PW6B95-D3(BJ)//ωB97X-D3(BJ) gives the homogeneous gas reaction MoO2Br2 + CH3 → MoO2Br + CH3Br (abstraction route) (remark: the same calculation in ωB97M-V missed its lab check on transition metals' reaction enthalpies) an enthalpy of reaction at 298 K of 52.9 kJ/mol.
r2SCAN-D4//PBE0-D3(BJ) gives the gas-phase reaction cyclo[C(CH(CH3)2)CH2CH2C(CH3)CHCH] → cyclo[C(C(CH2)(CH3))CH2CH2C(CH3)CHCH] + H2 (remark: not checked against measurements) a reaction enthalpy at 298 K of 101.3 kJ/mol.